First-principles data

[SevenNet-0 (machine-learned potential)] Sn5S2Se3 in R-3m: ΔE_f = -0.4 eV per atom
[DFT (PBEsol)] AuCu2Sn in Cmcm: ΔE_f = -0.1 eV per atom
[PBE+D3(BJ)] Sn2PtS4Se2 in C2/m, 2D form, 1 layer: ΔE_f = -0.4 eV per atom
[DFT (PBEsol)] CoPtSi4 in P4/mmm: ΔE_f = -0.5 eV per atom
[MACE-MPA-0 (machine-learned potential)] In2Ga3As5 in C2: ΔE_f = -0.3 eV per atom
[MS2] Hf3ZrN4 in Pm-3m: ΔE_f = -1.9 eV per atom
[r2SCAN meta-GGA] Zn4SSeTe2 in Amm2: ΔE_f = -0.7 eV per atom
[SCAN] LaPt5 in P6/mmm (remark: doubtful: it includes the strain energy of another functional's geometry): ΔE_f = -0.9 eV per atom
[DFT (PBEsol)] Al2InGa3P6 in Cm: ΔE_f = -0.4 eV per atom
[PET-OMat-S (machine-learned potential)] ScVGe2 in Pmn21: ΔE_f = -0.4 eV per atom
[DFT (PBEsol)] NaAgCo2O4 in C2/m: ΔE_f = -1.0 eV per atom
[DFT (PBE)] yttrium monoaluminate in R-3c (remark: doubtful: it includes the strain energy of another functional's geometry): ΔE_f = -3.3 eV per atom [measured: YAlO3 (perovskite, Pnma): formation enthalpy = -1813.4 kJ/mol, or -3.7589 eV/atom (298 K)]